When K$_{7}$AgO$_{4}$ in Imm2 is calculated with MACE-MPA-0 (machine-learned potential) (remark: without LO-TO splitting), the highest Γ-point phonon frequency is 312 cm⁻¹.

When CsErO$_{2}$ in R$\bar{3}$m is calculated with PBEsol, the ρ is 7.785 g cm⁻³, the mean nearest-neighbour (NN) spacing is 2.479 Å, the lattice parameter a is 3.488 Å, the lattice parameter c is 20.18 Å and the mean distance between the erbium site and the 6 closest atoms is 2.296 Å.

When SrMg2P2O8 in R-3 (on the lattice of SrMg2As2O8) is calculated with HSE06, the calculated energy band gap is 6.7 eV.

We ran PET-OMat-S (machine-learned potential) on Co$_{3}$Cu$_{4}$ in R3m and found that its K$_{0}$ is 162 GPa.